Calculated properties

crystal & space group & system & theory & remark & result \\
\hline
RhAl & Pm-3m & Zr on Al's site, rich limits set by the pure elements or spontaneous vacancies, ignoring other compounds & DFT (r2SCAN) & not checked against measurements & solution energy of Zr under Rh-rich conditions, relative to bulk Zr -1.05 eV; solution energy of Zr under Al-rich conditions, relative to bulk Zr 0.73 eV \\
titanium carbide & #225 & V_C–P complex, P adjacent to 6 Ti, relative to the defect-free crystal and gas-phase P2, pure C as reservoir for the removed C & r2SCAN+rVV10 on rescaled r2SCAN geometries & not checked against measurements & energy of solution ΔE_sol (ZPE not included) -0.05 eV; solution energy with zero-point vibrational energy (ZPVE) evaluated at the r2SCAN level 0.01 eV \\
IrO2 & P42/mnm & Y on Ir's site & optB86b-vdW on r2SCAN geometries & not checked against measurements & dissolution energy of Y with elemental bulk Y and Ir as reference states -5.76 eV \\
cobalt disilicide & #225 & Bi_Si defect, chemical-potential range limited by precipitation of the pure elements or by vacancies forming spontaneously, without other compounds as competing phases & RPBE on r2SCAN geometries & not checked against measurements & solution energy of Bi under Co-rich conditions, relative to bulk Bi 2.62 eV; solution energy of Bi under Si-rich conditions, relative to bulk Bi 3.24 eV \\
an extra Ca atom in amorphous Zr2Al2O7 & - & charge +2, Fermi level at mid-gap, mean over cells' lowest sites & HSE06 on r2SCAN geometries & not checked against measurements; a learned potential made the glass & E_sol vs. isolated Ca atom -5.95 eV \\
WN & Pm-3m & Be on N's site, rich limits set by the pure elements or spontaneous vacancies, ignoring other compounds & DFT (r2SCAN) & not checked against measurements & solution energy of Be under W-rich conditions, relative to bulk Be 1.01 eV; solution energy of Be under N-rich conditions, relative to bulk Be 1.96 eV \\
RhSi & Pnma & Nb on Si's site, rich limits set by the pure elements or spontaneous vacancies, ignoring other compounds & RPBE on r2SCAN geometries & not checked against measurements & solution energy of Nb under Rh-rich conditions, relative to bulk Nb 0.66 eV; solution energy of Nb under Si-rich conditions, relative to bulk Nb 2.24 eV \\
Mg_i in a-SiOCN:H (11% H) & - & in charge state +2, EF = (E_VBM + E_CBM)/2, averaged over the most favourable site per cell & DFT (r2SCAN) & not checked against measurements; the glass is a bond-switching model & solution energy with bulk magnesium as the reference state 0.60 eV; E_sol vs. isolated Mg atom -1.11 eV \\